formula	space group	functional	remark	E_mix (ref. TeSO4 and TeSeO4, both Ima2) [meV/atom]
Te2SeSO8	Cm	B1WC	doubtful: it includes the strain energy of another functional's geometry	-0.681